Calculated properties

A N interstitial defect (N_i) in Sn3Ni20B6 (space group Fm-3m, cubic) was studied in r²SCAN, where its N binding energy (one added atom) equals -1.84 eV, its relaxation volume Ω_rel of an interstitial nitrogen atom equals 11.3 Å^3 and its net cell magnetic moment change ΔM for one added N atom equals 0.00 μB.

A N interstitial defect (N_i) in GaNi20Ge2B6 (space group Fm-3m, cubic) was studied in r²SCAN, where its N binding energy (one added atom) equals -1.74 eV, its relaxation volume Ω_rel of an interstitial nitrogen atom equals 8.4 Å^3 and its net cell magnetic moment change ΔM for one added N atom equals 0.00 μB.

A N interstitial defect (N_i) in ordered Ba0.75Sr0.25Al2 (space group Pmm2, orthorhombic) was studied in r²SCAN, where its N binding energy (one added atom) equals 1.76 eV, its relaxation volume Ω_rel of an interstitial nitrogen atom equals 11.8 Å^3 and its net cell magnetic moment change ΔM for one added N atom equals 0.00 μB.

Within r²SCAN, a N interstitial defect (N_i) in Al17Sc6Ca43 (space group P1, triclinic) is found to have a N binding energy (one added atom) of 4.49 eV, a relaxation volume Ω_rel of an interstitial nitrogen atom of -3.8 Å^3 and a net cell magnetic moment change ΔM for one added N atom of 4.24 μB.